Computed values

| compound | space group | system | functional | remark | result | experiment |
|---|---|---|---|---|---|---|
| InSb3S3Te3 | - | sheet | HSE06@PBE | doubtful | ionization potential 5.72 eV | - |
| LaCoSi | - | (100)-oriented slab, ~8 Å thick, indexed on the ordered crystal's axes, outermost Si replaced by Ga | PBEsol | - | mean distance to the nearest neighbour 2.450 Å; height between the outermost atoms 6.474 Å; distance from a replaced site to the nearest atom of the rest of the film 2.393 Å | - |
| zinc-blende ZnS | - | - | PBEsol | - | formation energy -0.82 eV per atom | formation enthalpy -205.98 kJ/mol, or -1.0674 eV/atom (298 K, more stable of two crystalline forms) |
| Ge2SiN4 | I-42d, #122 | neutral point defect Si_Ge, 28-atom supercell, referenced to the pure elements | vdW-DF-C09 | doubtful: it includes the strain energy of another functional's geometry | formation energy -2.67 eV | - |